| compound | space group | theory | theoretical density [g cm⁻³] |
|---|---|---|---|
| monoclinic Ag2Sr2F7 | C2/m | r2SCAN | 3.83 |
| monoclinic WTiO4 | P2/m | r²SCAN+U | 7.41 |
| orthorhombic V3BiO9 | C2221 | r2SCAN | 4.22 |
| monoclinic BiAg3F8 | P2 | r2SCAN | 5.11 |